Li5AgO2S (space group P4/mmm), +1.5% uniaxial strain along [100]
functional: optB88-vdW
energy relative to the unstrained cell: 0.774 meV/atom
uniaxial stress, positive in tension: 1.210 GPa

Li2AgAl (space group F-43m)
functional: PET-OMAD-S (machine-learned potential)
shear modulus (Hill average): 26.63 GPa
Young's modulus (Hill average): 68.35 GPa
elastic constant C11: 67.36 GPa
elastic constant C12: 45.10 GPa
elastic constant C44: 47.12 GPa
Poisson's ratio (Hill average): 0.283

GdNd3Fe3Si8 (space group Pmm2)
functional: PBE+U
volume: 18 Å³ per atom

loellingite FeAs2
functional: PET-MAD-S 1.6 (machine-learned potential)
bulk modulus: 137 GPa

In3La (space group Pm-3m)
functional: DFT-PBEsol
volume: 26 Å³ per atom

InSn (space group Pm-3m)
functional: revTPSS
formation energy: 0.0 eV per atom

Lu2YSc3O9 (space group P3m1), -1.5% biaxial strain in the (0001) plane
functional: DFT-r2SCAN
hole mass (harmonic mean over directions): 0.986 m_e
energy relative to the unstrained cell: 5.752 meV/atom
mean in-plane stress, positive in tension: -4.926 GPa

CoPd2NiGe4 (space group Pm)
functional: LAK
density of states within about 0.2 eV of the Fermi level: 0.276 states/eV per atom

Cs2Sn2Cl3Br3 (space group P4mm)
functional: DFT-PBEsol
mean electron effective mass: 0.41 electron masses

CrB-type SrSi (space group Cmcm), +1.2% biaxial strain in the (100) plane
functional: LDA (VWN)
density of states within about 0.2 eV of the Fermi level: 0.394 states/eV per atom

InGaAsSb (space group R3m)
functional: DFT-HSE06
theoretical band gap: 0.5 eV

Pb2ZrTiO6 (space group P4mm)
functional: DFT-PBE
remark: doubtful: it includes the strain energy of another functional's geometry
formation energy: -2.4 eV per atom

ScGaO3 (space group R32)
functional: DFT-r2SCAN
remark: doubtful: it includes the strain energy of another functional's geometry
formation energy: -2.9 eV per atom

HfWTi2O8 (space group Pm)
functional: DFT-PBEsol
shortest distance from Ti to its first shell of neighbours: 1.920 Å
longest distance from Ti to its first shell of neighbours: 2.046 Å

TiSnSe4, sheet, +3.2% biaxial strain in its plane
functional: r2SCAN+SOC
work function: 6.1 eV

ordered W0.5Mo0.5N (space group Pmm2), -0.75% uniaxial strain along [010]
functional: SevenNet-l3i5 (machine-learned potential)
remark: without LO-TO splitting
highest zone-center phonon frequency: 528 cm⁻¹

CsTlIBr (space group P4/mmm)
functional: GW (G0W0@LDA)
theoretical smallest direct gap: 4.390 eV

L12 TiCo3 (space group Pm-3m)
functional: DFT-PBEsol
bulk modulus: 241 GPa

BiVC2 (space group R3m)
functional: r2SCAN+rVV10
hole mass (harmonic mean over directions): 0.564 m_e

Cr3SiO8 (space group Pmmm), +2.4% uniaxial strain along [001]
functional: PET-OMat-S (machine-learned potential)
energy relative to the unstrained cell: 6.531 meV/atom
uniaxial stress, positive in tension: 8.957 GPa

zinc blende ZnSe (space group F-43m)
functional: GLLB-SC
theoretical band gap: 2.4 eV
measured: band gap 2.6 eV (0 K)

rock salt GeTe
functional: DFT-PBEsol
lattice constant a: 5.904 Å
density: 6.464 g/cm³
mean distance to the nearest neighbour: 2.952 Å
measured: a = 6.01 Å (rocksalt), density 6.14 g/cm³ (halite)

ZrGe2N4 (space group R3m)
functional: DFT-PBE
formation energy: -0.3 eV per atom

TiV2Si6 (space group C222)
functional: AM05
theoretical band gap: 0.0 eV

BiSbTe3 (space group Cm)
functional: DFT (LDA)
volume: 32 Å³ per atom

tetragonal BiOCl, -2% uniaxial strain along [001]
functional: HSE06@PBE
theoretical smallest direct gap: 3.963 eV
measured: unstrained BiOCl (P4/nmm): smallest direct gap 3.5 eV (298 K, optical absorption)

Al2AsSb (space group Cm), +1.6% biaxial strain in the (100) plane
functional: DFT-PBEsol
energy relative to the unstrained cell: 5.145 meV/atom
mean in-plane stress, positive in tension: 1.975 GPa

tetragonal YOCl (space group P4/nmm), +1.5% biaxial strain in the (001) plane
functional: DFT-PBEsol
energy relative to the unstrained cell: 2.875 meV/atom
mean in-plane stress, positive in tension: 1.940 GPa

MnCoS2 (space group R-3m), +2% uniaxial strain along [0001], other dimensions held
functional: DFT-PBEsol
mean distance to the nearest neighbour: 2.359 Å
shortest distance from S to its first shell of neighbours: 2.318 Å
longest distance from S to its first shell of neighbours: 2.481 Å

Y2HfTiO7 (space group Cm), at 10 GPa
functional: DFT-r2SCAN
longest distance from Y to its first shell of neighbours: 2.594 Å
change in volume: -6.452 %

Zn2SO4 (space group P2/c), -0.75% biaxial strain in the (001) plane
functional: MACE-MPA-0+D3(BJ) (machine-learned potential)
volume: 14 Å³ per atom

NiAs-type SnCu (space group P63/mmc)
functional: rVV10
density of states within about 0.2 eV of the Fermi level: 0.341 states/eV per atom
mean Fermi velocity: 10.91 10⁵ m/s